DFT results

Formula & Space group & System & Functional & Remark & Result \\
\hline
monoclinic Pb$_{4}$Ge$_{7}$C$_{5}$ & Pm, monoclinic & at 5 GPa & r²SCAN & - & density of states within about 0.4 eV of the Fermi energy 0.258 states/eV per atom \\
Ti3Si4C7 & R3m & +0.8% biaxial strain in the (0001) plane & HLE16 & doubtful & CBM effective mass 0.98 m_e \\
trigonal HfZrNbN$_{3}$ & P3m1, trigonal & - & PET-OMat-S (machine-learned potential) & - & elastic constant C$_{44}$ 173.4 GPa; ν$_{VRH}$ 0.295; longitudinal sound speed in the polycrystalline material 6.572 km s⁻¹; aggregate shear-wave velocity V$_{S}$ 3.546 km s⁻¹; Debye temperature Θ$_{D}$ from the average sound velocity 520.4 K \\
orthorhombic EuRuC$_{2}$ & Cmcm, orthorhombic & - & PBE+U & - & net magnetic moment μ 1.75 μ_B/atom \\
rhombohedral Hg$_{5}$Zn$_{2}$Te$_{7}$ & R$\bar{3}$m, rhombohedral & - & r²SCAN & doubtful & density of states within about 0.4 eV of the Fermi energy 0.467 states/eV per atom \\
Sr2Pd3ZnGe4 & P-4m2 & +1% uniaxial strain along [001] & r²SCAN & - & average lateral strain -0.387 % \\
monoclinic ZnAuAg$_{3}$ & Cm, monoclinic & Cm order with 100% unlike pairs & HSE & - & calculated electronic band gap 0.00 eV \\
orthorhombic B$_{4}$BiAsSb$_{2}$ & Amm2, orthorhombic & +1.6% biaxial strain in the (001) plane & evGW0@r²SCAN & - & energy at which optical absorption first reaches 10 per micrometre 2.920 eV; reflectance (589 nm) 32.33 %; real part of the complex refractive index at 589 nm 3.635; 589 nm extinction coefficient 0.072; real part of the complex refractive index at 193 nm 2.165; 193 nm extinction coefficient 3.196 \\